Calculated properties

With DFT-PBEsol, we obtain for Li2FeO3 in C2/m (remark: doubtful: the average over energy may be far from the value at the Fermi level itself, and can even change the other way) an electron spin polarization in an energy window around E<sub>F</sub> of -99.58 %. With DFT-PBE, we obtain for KMnP2S7 in C2 (remark: doubtful: the average over energy may be far from the value at the Fermi level itself, and can even change the other way) an electron spin polarization in an energy window around E<sub>F</sub> of 84.72 %. Calculations on Ga<sub>4</sub>TiBa in P6/mmm with DFT-PBEsol (remark: doubtful) yield an electron spin polarization in an energy window around E<sub>F</sub> of 32.57 %. Calculations on RuZrSr<sub>2</sub>O<sub>6</sub> in P4/mmm with r²SCAN+rVV10 yield an electron spin polarization in an energy window around E<sub>F</sub> of -86.04 %.